Relaxed structures from a DFT study of an N vacancy near the interface of pseudomorphic Al0.5Ga0.5N on GaN(0001)

They can include metastable forms and reference structures, such as a clean host or a free molecule. Learned potentials proposed many of the starting structures, and made any amorphous part.

A periodic cell (Al80Ga240N319, charge +1), relaxed in HSE06:
639
Lattice="12.7344 11.0283 0 -12.7344 11.0283 0 0 0 25.6158" pbc="T T T"
N 0.001 1.84 0.726
N -4.778 4.594 0.682
N -1.591 4.596 0.727
N 1.589 4.594 0.683
N 4.777 4.596 0.728
N -6.37 7.352 0.681
N -3.183 7.354 0.727
N -0.003 7.351 0.684
N 3.185 7.354 0.732
N 6.365 7.351 0.684
N -11.141 10.111 0.726
N -7.962 10.109 0.681
N -4.774 10.111 0.726
N -1.595 10.108 0.683
N 1.593 10.111 0.732
N 4.773 10.108 0.687
N 7.96 10.111 0.728
N 11.14 10.109 0.682
N -9.554 12.866 0.682
N -6.366 12.868 0.726
N -3.186 12.865 0.682
N 0.001 12.868 0.728
N 3.181 12.866 0.684
N 6.369 12.868 0.728
N 9.548 12.865 0.682
N -4.778 15.622 0.682
N -1.591 15.625 0.726
N 1.589 15.623 0.682
N 4.777 15.625 0.726
N -3.182 18.382 0.727
N -0.003 18.38 0.681
N 3.185 18.382 0.726
Ga -3.19 3.674 1.332
Ga 0.003 3.678 1.345
Ga 3.178 3.672 1.332
Ga -4.782 6.431 1.332
Ga -1.59 6.435 1.345
Ga 1.584 6.429 1.33
Ga 4.781 6.434 1.344
Ga -9.547 9.194 1.346
Ga -6.373 9.188 1.332
Ga -3.181 9.193 1.345
Ga -0.008 9.187 1.33
Ga 3.188 9.193 1.343
Ga 6.364 9.187 1.33
Ga 9.557 9.193 1.345
Ga -11.138 11.95 1.346
Ga -7.965 11.944 1.332
Ga -1.599 11.945 1.332
Ga 4.771 11.947 1.33
Ga 11.137 11.945 1.332
Ga -4.772 11.95 1.346
Ga 1.595 11.953 1.344
Ga 7.964 11.951 1.345
Ga -6.362 14.706 1.345
Ga -3.189 14.702 1.332
Ga 0.004 14.709 1.345
Ga 3.178 14.705 1.331
Ga 6.371 14.709 1.345
Ga -4.779 17.458 1.331
Ga -1.587 17.465 1.345
Ga 1.586 17.46 1.332
Ga 4.779 17.466 1.345
Ga -0.005 20.216 1.332
N -3.187 3.675 3.295
N 0.001 3.678 3.304
N 3.181 3.676 3.296
N -4.779 6.432 3.295
N -1.592 6.434 3.304
N 1.588 6.432 3.299
N 4.777 6.434 3.307
N -9.55 9.192 3.303
N -6.37 9.19 3.295
N -3.183 9.191 3.304
N -0.004 9.189 3.299
N 3.185 9.191 3.313
N 6.365 9.189 3.299
N 9.552 9.192 3.304
N -11.142 11.949 3.303
N -7.962 11.947 3.295
N -4.774 11.949 3.303
N -1.594 11.946 3.296
N 1.593 11.949 3.307
N 4.773 11.947 3.299
N 7.96 11.949 3.305
N 11.14 11.947 3.295
N -6.366 14.706 3.304
N -3.186 14.703 3.295
N 0.001 14.706 3.304
N 3.181 14.704 3.295
N 6.368 14.706 3.304
N -4.777 17.46 3.295
N -1.59 17.463 3.303
N 1.589 17.461 3.295
N 4.776 17.463 3.303
N -0.003 20.218 3.295
Ga -0.002 1.837 3.928
Ga -4.775 4.597 3.932
Ga -1.595 4.594 3.928
Ga 1.591 4.592 3.931
Ga 4.774 4.59 3.927
Ga 3.182 7.345 3.911
Ga -6.368 7.354 3.932
Ga -3.188 7.352 3.928
Ga -0.004 7.351 3.929
Ga 6.372 7.351 3.929
Ga -11.144 10.109 3.929
Ga -7.959 10.11 3.932
Ga -4.779 10.109 3.929
Ga -1.596 10.111 3.931
Ga 1.584 10.112 3.911
Ga 4.782 10.114 3.915
Ga 7.961 10.11 3.927
Ga 11.144 10.11 3.932
Ga -9.551 12.865 3.932
Ga -6.369 12.865 3.928
Ga -3.185 12.868 3.931
Ga -0.005 12.869 3.927
Ga 3.184 12.872 3.929
Ga 6.368 12.869 3.927
Ga 9.552 12.868 3.931
Ga -4.774 15.623 3.931
Ga -1.594 15.624 3.928
Ga 1.592 15.627 3.931
Ga 4.774 15.626 3.928
Ga -3.183 18.38 3.928
Ga 0.001 18.382 3.932
Ga 3.182 18.381 3.929
N -0.002 1.839 5.89
N -4.777 4.594 5.892
N -1.594 4.595 5.889
N 1.592 4.599 5.893
N 4.773 4.598 5.891
N -6.368 7.353 5.891
N -3.185 7.352 5.89
N -0.001 7.352 5.891
N 3.182 7.353 5.902
N 6.367 7.352 5.891
N -11.144 10.11 5.89
N -7.959 10.11 5.891
N -4.776 10.11 5.89
N -1.589 10.109 5.893
N 1.591 10.109 5.902
N 4.774 10.109 5.904
N 7.954 10.108 5.891
N 11.14 10.11 5.892
N -9.552 12.868 5.892
N -6.369 12.868 5.89
N -3.183 12.866 5.892
N 0.001 12.864 5.891
N 3.183 12.867 5.891
N 6.364 12.864 5.891
N 9.549 12.866 5.892
N -4.776 15.623 5.891
N -1.592 15.622 5.89
N 1.591 15.624 5.891
N 4.774 15.623 5.889
N -3.185 18.38 5.889
N -0.001 18.381 5.891
N 3.182 18.381 5.889
Ga 3.182 9.19 6.421
Ga -3.186 3.676 6.523
Ga -0.003 3.675 6.522
Ga 3.183 3.675 6.522
Ga -4.778 6.433 6.523
Ga -1.599 6.43 6.521
Ga 1.581 6.429 6.519
Ga 4.784 6.429 6.519
Ga -9.552 9.191 6.523
Ga -6.368 9.191 6.523
Ga -3.187 9.189 6.522
Ga -0.01 9.184 6.519
Ga 6.376 9.184 6.519
Ga 9.551 9.189 6.522
Ga -11.144 11.947 6.523
Ga -7.96 11.947 6.523
Ga -4.777 11.948 6.523
Ga -1.594 11.948 6.522
Ga 7.959 11.948 6.521
Ga 11.142 11.948 6.523
Ga 1.592 11.958 6.519
Ga 4.773 11.959 6.519
Ga -6.367 14.703 6.522
Ga -3.183 14.704 6.523
Ga -0.001 14.706 6.521
Ga 3.183 14.711 6.521
Ga 6.365 14.706 6.521
Ga -4.771 17.459 6.521
Ga -1.591 17.461 6.522
Ga 1.591 17.464 6.523
Ga 4.774 17.463 6.523
Ga 0 20.219 6.523
N -3.186 3.676 8.481
N 0.002 3.684 8.483
N 3.182 3.682 8.48
N -4.777 6.431 8.481
N -1.591 6.435 8.482
N 1.599 6.456 8.479
N 4.765 6.456 8.481
N -9.552 9.191 8.483
N -6.366 9.191 8.481
N -3.177 9.19 8.483
N 0.022 9.187 8.479
N 6.343 9.187 8.479
N 9.541 9.19 8.483
N -11.145 11.95 8.483
N -4.776 11.949 8.483
N -1.588 11.945 8.48
N 1.605 11.928 8.481
N 4.76 11.928 8.479
N 7.953 11.944 8.482
N 11.14 11.95 8.481
N -7.96 11.95 8.481
N -6.372 14.713 8.483
N -3.184 14.704 8.481
N 0.003 14.696 8.483
N 3.182 14.7 8.48
N 6.361 14.696 8.483
N -4.779 17.463 8.48
N -1.593 17.459 8.483
N 1.591 17.46 8.481
N 4.774 17.46 8.483
N -0.004 20.219 8.481
Ga -0.002 1.839 9.117
Ga -4.778 4.594 9.115
Ga -1.596 4.594 9.118
Ga 1.594 4.595 9.117
Ga 4.77 4.593 9.12
Ga -0.007 7.349 9.12
Ga 3.181 7.346 9.127
Ga 6.373 7.349 9.12
Ga -6.368 7.353 9.115
Ga -3.188 7.35 9.118
Ga -11.146 10.11 9.117
Ga -7.959 10.111 9.114
Ga -4.777 10.11 9.117
Ga -1.592 10.113 9.117
Ga 1.584 10.111 9.128
Ga 4.781 10.113 9.125
Ga 7.957 10.112 9.12
Ga 11.141 10.111 9.114
Ga -9.551 12.867 9.115
Ga -6.37 12.868 9.117
Ga -3.184 12.867 9.115
Ga -0.005 12.863 9.12
Ga 3.183 12.873 9.12
Ga 6.367 12.863 9.12
Ga 9.551 12.867 9.115
Ga -4.774 15.624 9.115
Ga -1.592 15.621 9.117
Ga 1.592 15.626 9.116
Ga 4.772 15.624 9.118
Ga -3.184 18.378 9.118
Ga 0 18.381 9.115
Ga 3.181 18.381 9.117
N -0.004 1.839 11.076
N -4.776 4.594 11.07
N -1.596 4.594 11.076
N 1.594 4.602 11.069
N 4.77 4.599 11.075
N -6.366 7.353 11.071
N -3.187 7.35 11.076
N 0 7.353 11.07
N 3.18 7.362 11.067
N 6.368 7.353 11.07
N -11.147 10.109 11.076
N -7.958 10.112 11.07
N -4.777 10.108 11.076
N -1.586 10.109 11.069
N 1.598 10.102 11.067
N 4.766 10.104 11.061
N 7.95 10.106 11.075
N 11.141 10.111 11.07
N -9.55 12.871 11.07
N -6.371 12.867 11.076
N -3.181 12.866 11.07
N 0 12.86 11.075
N 3.184 12.867 11.07
N 6.36 12.86 11.075
N 9.549 12.866 11.07
N -4.774 15.625 11.07
N -1.594 15.62 11.076
N 1.593 15.624 11.071
N 4.771 15.621 11.076
N -3.188 18.379 11.076
N 0 18.382 11.07
N 3.18 18.379 11.076
Ga -3.189 3.674 11.716
Ga -0.001 3.677 11.705
Ga 3.18 3.674 11.718
Ga -4.781 6.431 11.716
Ga -1.596 6.432 11.707
Ga 1.582 6.431 11.719
Ga 4.782 6.433 11.708
Ga -9.551 9.192 11.704
Ga -6.371 9.189 11.715
Ga -3.184 9.19 11.705
Ga -0.008 9.184 11.719
Ga 3.184 9.191 11.723
Ga 6.368 9.184 11.719
Ga 9.552 9.19 11.705
Ga -11.142 11.949 11.704
Ga -7.963 11.946 11.715
Ga -4.775 11.949 11.704
Ga -1.596 11.946 11.718
Ga 7.96 11.948 11.707
Ga 11.139 11.946 11.715
Ga 1.594 11.954 11.708
Ga 4.769 11.952 11.719
Ga -6.366 14.705 11.705
Ga -3.186 14.702 11.716
Ga 0.001 14.706 11.705
Ga 3.18 14.708 11.718
Ga 6.367 14.706 11.705
Ga -4.775 17.458 11.718
Ga -1.59 17.462 11.705
Ga 1.588 17.461 11.716
Ga 4.776 17.464 11.705
Ga -0.004 20.218 11.715
N -3.215 3.659 13.681
N 0.03 3.696 13.657
N 3.152 3.661 13.681
N -4.806 6.415 13.681
N 1.563 6.418 13.679
N -1.561 6.452 13.658
N 4.803 6.454 13.655
N -9.521 9.208 13.657
N -6.398 9.173 13.681
N -3.152 9.208 13.657
N -0.028 9.174 13.679
N 3.213 9.208 13.662
N 6.332 9.174 13.679
N 9.579 9.208 13.657
N -7.99 11.931 13.681
N -1.622 11.929 13.681
N 4.743 11.927 13.679
N 11.111 11.931 13.681
N -11.113 11.966 13.657
N -4.746 11.966 13.657
N 1.622 11.962 13.655
N 7.987 11.965 13.658
N -6.339 14.724 13.657
N -3.215 14.687 13.681
N 0.03 14.72 13.657
N 3.152 14.685 13.682
N 6.396 14.72 13.657
N -4.808 17.445 13.682
N 1.56 17.443 13.681
N -1.563 17.479 13.658
N 4.805 17.479 13.658
N -0.032 20.201 13.681
Ga 0.002 1.84 14.278
Al -4.778 4.595 14.265
Ga -1.591 4.596 14.279
Al 1.589 4.594 14.266
Ga 4.777 4.596 14.28
Al -6.37 7.352 14.265
Ga -3.183 7.354 14.279
Al -0.003 7.351 14.268
Ga 3.185 7.352 14.286
Al 6.365 7.351 14.267
Ga -11.141 10.111 14.278
Al -7.961 10.109 14.264
Ga -4.774 10.111 14.278
Al -1.595 10.109 14.266
Ga 1.592 10.112 14.286
Al 4.774 10.109 14.272
Ga 7.961 10.111 14.28
Al 11.14 10.109 14.265
Al -9.553 12.865 14.265
Ga -6.366 12.868 14.278
Al -3.187 12.866 14.265
Ga 0.001 12.868 14.28
Al 3.181 12.866 14.267
Ga 6.369 12.868 14.28
Al 9.549 12.866 14.265
Al -4.778 15.623 14.266
Ga -1.59 15.625 14.279
Al 1.589 15.623 14.266
Ga 4.777 15.626 14.279
Ga -3.181 18.382 14.279
Al -0.002 18.38 14.265
Ga 3.185 18.382 14.278
N 0.028 1.856 16.235
N -4.809 4.576 16.16
N -1.564 4.612 16.235
N 1.558 4.578 16.16
N 4.803 4.613 16.235
N -6.4 7.334 16.16
N -0.033 7.334 16.16
N 6.333 7.334 16.16
N -3.155 7.369 16.235
N 3.211 7.37 16.238
N -11.115 10.127 16.235
N -7.992 10.091 16.159
N -4.747 10.126 16.235
N -1.624 10.09 16.16
N 1.62 10.126 16.238
N 4.742 10.091 16.163
N 7.985 10.126 16.235
N 11.108 10.091 16.16
N -9.584 12.849 16.16
N -3.216 12.848 16.16
N 3.15 12.846 16.16
N 9.517 12.848 16.16
N -6.339 12.884 16.235
N 0.029 12.882 16.235
N 6.394 12.882 16.235
N -4.809 15.605 16.16
N -1.564 15.64 16.235
N 1.558 15.604 16.16
N 4.803 15.64 16.235
N -3.156 18.397 16.235
N -0.034 18.362 16.16
N 3.211 18.397 16.235
Ga -3.194 3.671 16.806
Al 0.004 3.679 16.802
Ga 3.173 3.671 16.807
Ga -4.786 6.428 16.806
Al -1.588 6.436 16.802
Ga 1.581 6.428 16.809
Al 4.78 6.436 16.805
Al -9.547 9.194 16.8
Ga -6.377 9.185 16.805
Al -3.18 9.194 16.802
Ga -0.011 9.185 16.809
Al 3.188 9.194 16.806
Ga 6.358 9.185 16.809
Al 9.556 9.194 16.802
Ga -7.969 11.942 16.805
Ga -1.602 11.942 16.807
Ga 4.765 11.943 16.809
Ga 11.132 11.942 16.805
Al -11.138 11.951 16.801
Al -4.771 11.951 16.801
Al 1.596 11.951 16.805
Al 7.963 11.951 16.802
Al -6.363 14.708 16.802
Ga -3.194 14.699 16.806
Al 0.005 14.708 16.802
Ga 3.173 14.7 16.806
Al 6.371 14.708 16.802
Ga -4.785 17.456 16.807
Al -1.587 17.465 16.801
Ga 1.582 17.457 16.805
Al 4.78 17.465 16.801
Ga -0.01 20.214 16.805
N 0.033 3.697 18.695
N -1.558 6.454 18.696
N 4.809 6.454 18.697
N -9.518 9.21 18.694
N -3.15 9.21 18.695
N 3.217 9.21 18.698
N 9.584 9.21 18.695
N -11.109 11.968 18.695
N -4.742 11.968 18.695
N 1.625 11.967 18.697
N 7.992 11.967 18.696
N -6.334 14.725 18.695
N 0.033 14.724 18.695
N 6.4 14.724 18.695
N -1.559 17.481 18.695
N 4.809 17.481 18.695
N -3.216 3.658 18.764
N 3.151 3.659 18.765
N -4.808 6.415 18.764
N 1.56 6.416 18.766
N -6.399 9.172 18.764
N -0.032 9.172 18.766
N 6.334 9.172 18.766
N -7.991 11.93 18.764
N -1.624 11.929 18.765
N 4.743 11.929 18.766
N 11.11 11.93 18.764
N -3.216 14.687 18.764
N 3.151 14.686 18.765
N -4.808 17.444 18.765
N 1.559 17.443 18.764
N -0.033 20.201 18.764
Ga 0.008 1.843 19.334
Al -4.782 4.592 19.334
Ga -1.584 4.6 19.335
Al 1.585 4.592 19.335
Ga 4.783 4.6 19.336
Al -6.374 7.349 19.333
Al -0.007 7.349 19.336
Al 6.361 7.349 19.336
Ga -3.176 7.357 19.335
Ga 3.191 7.357 19.338
Ga -11.135 10.115 19.334
Al -7.966 10.106 19.333
Ga -4.768 10.115 19.334
Al -1.599 10.106 19.335
Ga 1.599 10.115 19.338
Al 4.769 10.106 19.337
Ga 7.967 10.115 19.336
Al 11.136 10.106 19.334
Al -9.557 12.863 19.334
Ga -6.36 12.871 19.334
Al -3.19 12.863 19.334
Ga 0.007 12.872 19.336
Al 3.177 12.864 19.336
Ga 6.375 12.872 19.336
Al 9.544 12.863 19.334
Al -4.782 15.62 19.334
Ga -1.584 15.629 19.335
Al 1.585 15.621 19.334
Ga 4.783 15.629 19.335
Ga -3.176 18.386 19.335
Al -0.006 18.378 19.333
Ga 3.191 18.386 19.334
N -4.811 4.575 21.227
N 1.556 4.576 21.228
N -6.403 7.332 21.226
N -0.035 7.333 21.229
N 6.331 7.333 21.229
N -7.995 10.09 21.226
N -1.627 10.089 21.228
N 4.739 10.089 21.23
N 11.107 10.09 21.226
N -9.586 12.847 21.226
N -3.219 12.846 21.227
N 3.148 12.846 21.229
N 9.515 12.846 21.227
N -4.811 15.604 21.227
N 1.556 15.603 21.227
N -0.036 18.361 21.226
N 0.03 1.856 21.296
N -1.562 4.613 21.296
N 4.805 4.613 21.297
N -3.154 7.37 21.296
N 3.213 7.37 21.299
N -11.113 10.127 21.295
N -4.746 10.127 21.296
N 1.622 10.127 21.299
N 7.988 10.127 21.297
N -6.337 12.884 21.296
N 0.03 12.884 21.297
N 6.397 12.884 21.297
N -1.562 15.641 21.296
N 4.805 15.641 21.296
N -3.154 18.398 21.296
N 3.213 18.398 21.295
Ga -3.195 3.671 21.864
Al 0.004 3.679 21.866
Ga 3.173 3.67 21.864
Ga -4.786 6.428 21.863
Al -1.588 6.436 21.866
Ga 1.581 6.427 21.866
Al 4.78 6.436 21.867
Al -9.546 9.194 21.864
Ga -6.378 9.185 21.863
Al -3.18 9.194 21.866
Ga -0.011 9.185 21.866
Al 3.188 9.194 21.868
Ga 6.357 9.185 21.866
Al 9.556 9.194 21.866
Ga -7.97 11.942 21.863
Ga -1.603 11.942 21.864
Ga 4.765 11.942 21.866
Ga 11.132 11.942 21.864
Al -11.138 11.951 21.865
Al -4.771 11.951 21.865
Al 1.596 11.951 21.867
Al 7.964 11.951 21.866
Al -6.362 14.708 21.866
Ga -3.194 14.699 21.864
Al 0.005 14.708 21.866
Ga 3.173 14.7 21.864
Al 6.372 14.708 21.866
Ga -4.786 17.456 21.864
Al -1.587 17.465 21.865
Ga 1.581 17.457 21.863
Al 4.78 17.465 21.865
Ga -0.01 20.213 21.863
N -3.218 3.657 23.824
N 0.035 3.697 23.762
N 3.149 3.657 23.824
N -4.81 6.414 23.823
N 1.558 6.414 23.826
N -1.557 6.454 23.762
N 4.81 6.454 23.764
N -9.516 9.211 23.76
N -6.402 9.171 23.823
N -3.149 9.211 23.762
N -0.034 9.171 23.826
N 3.218 9.211 23.765
N 6.333 9.171 23.826
N 9.585 9.211 23.762
N -7.993 11.928 23.823
N -1.626 11.928 23.825
N 4.741 11.928 23.826
N 11.108 11.928 23.823
N -11.108 11.968 23.761
N -4.741 11.968 23.761
N 1.626 11.968 23.764
N 7.993 11.968 23.762
N -6.333 14.725 23.762
N -3.218 14.685 23.824
N 0.035 14.725 23.762
N 3.149 14.685 23.824
N 6.402 14.725 23.762
N -4.81 17.442 23.825
N 1.557 17.442 23.823
N -1.557 17.482 23.761
N 4.81 17.482 23.761
N -0.034 20.2 23.823
Ga 0.005 1.841 24.388
Al -4.779 4.594 24.397
Ga -1.587 4.598 24.388
Al 1.588 4.593 24.398
Ga 4.78 4.598 24.388
Al -6.372 7.351 24.397
Ga -3.18 7.356 24.388
Al -0.005 7.35 24.398
Ga 3.188 7.355 24.389
Al 6.364 7.35 24.398
Ga -11.138 10.113 24.388
Al -7.963 10.108 24.397
Ga -4.771 10.113 24.388
Al -1.597 10.108 24.397
Ga 1.596 10.113 24.389
Al 4.772 10.108 24.398
Ga 7.965 10.113 24.388
Al 11.139 10.108 24.397
Al -9.555 12.864 24.397
Ga -6.363 12.869 24.388
Al -3.188 12.865 24.397
Ga 0.004 12.871 24.388
Al 3.18 12.866 24.398
Ga 6.373 12.871 24.388
Al 9.547 12.865 24.397
Al -4.779 15.621 24.397
Ga -1.587 15.627 24.388
Al 1.588 15.623 24.397
Ga 4.78 15.628 24.388
Ga -3.178 18.384 24.388
Al -0.004 18.379 24.397
Ga 3.188 18.384 24.388
